DFT results

compound & space group & case & method & remark & result & experiment \\
\hline
AuGaSeTe & No. 123 & - & r2SCAN & - & electronic density of states near the Fermi level (within about 0.2 eV) 0.357 states/eV per atom; mean Fermi velocity ⟨v_F⟩ 10.80 10⁵ m/s & - \\
CuPt2FeO4 & No. 12 & ε_biax = +3% in the (010) plane, all other strains zero & PBE & - & electronic density of states near the Fermi level (within about 0.2 eV) 0.616 states/eV per atom; spin polarization around the Fermi energy -17.66 %; largest local magnetic moment (spin contribution) 1.585 Bohr magnetons; ⟨σ_∥⟩ (tension positive) 12.23 GPa & - \\
La3Tl & Pm-3m & +2.4% biaxial strain in the (001) plane & r2SCAN & - & electronic density of states near the Fermi level (within about 0.2 eV) 1.303 states/eV per atom; mean Fermi velocity ⟨v_F⟩ 2.783 10⁵ m/s; energy difference ΔE with respect to the unstrained lattice 4.642 meV per atom; ⟨σ_∥⟩ (tension positive) 1.178 GPa & - \\
Na4Au3 & Cmmm & +1% biaxial strain in the (001) plane & PBEsol & - & electronic density of states near the Fermi level (within about 0.2 eV) 0.265 states/eV per atom; energy difference ΔE with respect to the unstrained lattice 1.055 meV per atom; ⟨σ_∥⟩ (tension positive) 0.870 GPa & - \\
Y2BiAlO6 & Fm-3m & at 20 GPa & r2SCAN+rVV10 & - & electronic density of states near the Fermi level (within about 0.2 eV) 0.120 states/eV per atom & - \\
MoReS4 & - & two-dimensional crystal & PBEsol & - & electronic density of states near the Fermi level (within about 0.2 eV) 0.506 states/eV per atom & - \\
TiMo3N4 & P2/m & -0.8% biaxial strain in the (001) plane & optB88-vdW & - & electronic density of states near the Fermi level (within about 0.2 eV) 0.422 states/eV per atom & - \\
Zr2TaNbS4Se4 & - & two-dimensional crystal, isotropic in-plane strain of +0.75% & PBEsol & doubtful & electronic density of states near the Fermi level (within about 0.2 eV) 0.468 states/eV per atom & - \\
In2Ga2SbBi3 & No. 6 & - & SCAN & doubtful & electronic density of states near the Fermi level (within about 0.2 eV) 0.255 states/eV per atom & - \\
CuO & No. 131 & - & PBEsol & - & electronic density of states near the Fermi level (within about 0.2 eV) 0.541 states/eV per atom; mean Fermi velocity ⟨v_F⟩ 3.037 10⁵ m/s & - \\
WC-type VN & - & - & PBEsol & doubtful & electronic density of states near the Fermi level (within about 0.2 eV) 0.156 states/eV per atom & - \\
In2CO & P4/mmm & +2% biaxial strain in the (001) plane & MS2 & - & electronic density of states near the Fermi level (within about 0.2 eV) 0.148 states/eV per atom & - \\
NbTi2Al6 & No. 21 & - & PBEsol & - & electronic density of states near the Fermi level (within about 0.2 eV) 1.067 states/eV per atom & - \\
PdPtPI & No. 156 & lattice fixed to that of PdPtAsI & PBE & - & electronic density of states near the Fermi level (within about 0.2 eV) 0.696 states/eV per atom & - \\
SiSbBr & No. 156 & lattice fixed to that of SiSbI & WC & doubtful & electronic density of states near the Fermi level (within about 0.2 eV) 0.281 states/eV per atom & - \\
ZrNbMo2N4 & No. 10 & (001) biaxial strain, ε = +1.5% & PBE & - & electronic density of states near the Fermi level (within about 0.2 eV) 0.343 states/eV per atom & - \\
TaNb4C5 & No. 12 & - & PBE & - & electronic density of states near the Fermi level (within about 0.2 eV) 0.346 states/eV per atom & - \\
tetragonal perovskite SrRuO3 & No. 140 & [100] axis strained uniaxially by +2.4% & WC & - & electronic density of states near the Fermi level (within about 0.2 eV) 0.506 states/eV per atom; spin polarization around the Fermi energy -24.25 %; largest local magnetic moment (spin contribution) 1.137 Bohr magnetons & unstrained SrRuO3 (perovskite, Pnma): ordered moment = 1.4 μB (for Ru, neutron diffraction) \\
TaVCN & No. 156 & - & PBE & - & electronic density of states near the Fermi level (within about 0.2 eV) 0.660 states/eV per atom; mean Fermi velocity ⟨v_F⟩ 2.872 10⁵ m/s & - \\
VMoC & P3m1 & -0.5% biaxial strain in the (11-20) plane & r2SCAN & - & electronic density of states near the Fermi level (within about 0.2 eV) 0.466 states/eV per atom; mean Fermi velocity ⟨v_F⟩ 4.880 10⁵ m/s; energy difference ΔE with respect to the unstrained lattice 1.120 meV per atom; ⟨σ_∥⟩ (tension positive) -2.923 GPa & - \\
Ni4SiGe3 & No. 6 & sheared by +3.6% between the [001] and [010] axes & AM05+SOC & - & electronic density of states near the Fermi level (within about 0.2 eV) 0.299 states/eV per atom & - \\
WMoN2 & No. 44 & [100] axis strained uniaxially by -1% & r2SCAN & - & electronic density of states near the Fermi level (within about 0.2 eV) 0.507 states/eV per atom; mean Fermi velocity ⟨v_F⟩ 6.046 10⁵ m/s; energy difference ΔE with respect to the unstrained lattice 1.930 meV per atom; tension-positive uniaxial stress -5.761 GPa & - \\
beta-Mo2N & - & [100] axis strained uniaxially by +1.5% & PBE & - & electronic density of states near the Fermi level (within about 0.2 eV) 0.668 states/eV per atom & - \\
Pb5C4Ge & No. 160 & 1.5 GPa & PBEsol & - & electronic density of states near the Fermi level (within about 0.2 eV) 0.192 states/eV per atom & - \\
GeGa2Te4 & No. 166 & (0001) biaxial strain, ε = +0.8% & rev-vdW-DF2 & - & electronic density of states near the Fermi level (within about 0.2 eV) 0.414 states/eV per atom; ⟨σ_∥⟩ (tension positive) 0.597 GPa & - \\
Ca2SnPBr3 & P4/mmm & - & PBEsol+D3(BJ) & doubtful: the k-mesh, or the interpolation on it, may be too coarse & electronic density of states near the Fermi level (within about 0.2 eV) 0.101 states/eV per atom & - \\
Hf2V3N5 & No. 139 & lattice fixed to that of Hf2Zr3N5 & SCAN & - & electronic density of states near the Fermi level (within about 0.2 eV) 0.819 states/eV per atom & - \\
fcc LaH3 & - & - & PBE+D3 & - & electronic density of states near the Fermi level (within about 0.2 eV) 0.024 states/eV per atom & - \\
Ba2SnPbO6 & No. 123 & 12 GPa & BLYP & - & electronic density of states near the Fermi level (within about 0.2 eV) 0.071 states/eV per atom & - \\
TiMoCoAu & No. 99 & - & r2SCAN & - & electronic density of states near the Fermi level (within about 0.2 eV) 0.954 states/eV per atom; mean Fermi velocity ⟨v_F⟩ 2.770 10⁵ m/s & - \\
Ti3Co3GeSi2 & No. 174 & - & PBE & - & electronic density of states near the Fermi level (within about 0.2 eV) 0.762 states/eV per atom & - \\
CaAu2Si2 & No. 139 & lattice fixed to that of LaAu2Si2 & BLYP & - & electronic density of states near the Fermi level (within about 0.2 eV) 0.279 states/eV per atom & - \\